According to rev-vdW-DF2, Ti2OTeCl2 (Pmm2) (on the lattice of Cr2OTeCl2) has a net spin moment of 0.19 μ_B/atom.

At the DFT-PBE level, NbTi3O8 (C2/m) (-1.2% uniaxial strain along [100]) shows a net spin moment of 0.04 μ_B/atom.

At the DFT-PBEsol level, a 2D sheet of HfVTe₄ shows a net spin moment of 0.24 μ_B/atom.

As measured, FeCo (Pm-3m) has a saturation moment per atom of 2.35 μB (CsCl type (B2), atomically ordered). According to DFT-PBE, B2 FeCo (Pm-3m) has a net spin moment of 2.27 μ_B/atom.

According to WC, tetragonal Pb₂TiCrO₆ (P4/mmm) has a net spin moment of 0.20 μ_B/atom.

According to DFT-PBEsol, tetragonal Mn₃Cu₃ZnAl₅ (P4mm) (+1.6% uniaxial strain along [100]) has a net spin moment of 0.53 μ_B/atom.

In the lab, Na2Fe2F7 (weberite-derived) shows a saturation moment per atom of 0.0682 μB. According to DFT-r2SCAN, orthorhombic Na₂Fe₂F₇ (Imm2) has a net spin moment of 0.05 μ_B/atom.

At the DFT-PBEsol level, tetragonal YFe₄Al₈ (I4/mmm) shows a net spin moment of 0.40 μ_B/atom.

At the DFT (LDA) level, Hf3VCN3 (Amm2) (+1.5% shear strain between [010] and [001]) shows a net spin moment of 0.03 μ_B/atom.

At the LDA+U level, sarcopside-type Ni₃P₂O₈ (at 6 GPa) shows a net spin moment of 0.46 μ_B/atom.

According to DFT (LDA), hexagonal WCoGe (P-62m) has a net spin moment of 0.00 μ_B/atom.

According to PBE+U, hexagonal CsMnI₃ (P6₃/mmc) has a net spin moment of 0.00 μ_B/atom.

At the r2SCAN+D3(BJ) level, monoclinic MnC₂O₆ (P2₁/c) (+1.2% biaxial strain in the (001) plane) shows a net spin moment of 0.33 μ_B/atom.

At the DFT-r2SCAN level, orthorhombic RbFeInF₆ (Imma) shows a net spin moment of 0.00 μ_B/atom.

According to DFT-PBE, tetragonal BaLaMn₂Sb₄ (I4mm) has a net spin moment of 0.00 μ_B/atom.

Measurements on Mn5Ge3 (P63/mcm) find a saturation moment per atom of 1.56 μB (Mn5Si3 type). According to DFT-PBEsol, hexagonal Mn₅Ge₃ (P6₃/mcm) has a net spin moment of 1.66 μ_B/atom.